At the MS2 level, AlMnLa2O6 (space group #123) (at 10 GPa) (remark: doubtful: the run may have ended in a false, metastable or unconverged electronic or spin state) shows a magnetic moment per atom of 0.20 μ_B/atom.

According to GGA-PBE, ordered Mg0.5Zn0.5O (space group #160) (-2% biaxial strain in the (10-10) plane) has a lowest zone-center optical phonon frequency (negative if imaginary) of 112.3 cm⁻¹, an average high-frequency dielectric constant of 3.818 and an orientationally averaged refractive index in the long-wavelength limit of 1.954.